Task: estimate the r2SCAN meta-GGA result for the (100) face of double perovskite Ba2SmSbO6.
Answer: surface energy γ 1.12 J/m²

Q: What does r2SCAN meta-GGA give for the (0001) face of ordered Sc1.5Al0.5N (P63/mmc, no. 194)?
A: The surface energy γ is 1.84 J/m².

Q: What does r2SCAN+rVV10 give for the (01-12) face of trechmannite (AgAsS2)?
A: The surface energy γ is 0.39 J/m².

Q: What does r2SCAN+rVV10 give for the (101) face of SrRh2Sb2 (P4/nmm, no. 129)?
A: The surface energy γ is 1.08 J/m².